We ran DFT (PBEsol) on substitutional nitrogen on the oxygen site (2-fold site) in Ni1 O6 V2 (Amm2, no. 38) (16.7% N-doped) and found that its net μ_spin per cell is 3 Bohr magnetons and its largest atomic spin magnetic moment is 1.621 Bohr magnetons.
We ran PBEsol+DMFT on a neutral native tellurium interstitial in Te3 V2 (R3̄c, no. 167) (simulation box of 30 atoms) and found that its largest paramagnetic-state d-shell local moment at long times is 2.566 Bohr magnetons and its maximum instantaneous local moment of a d shell is 2.915 Bohr magnetons.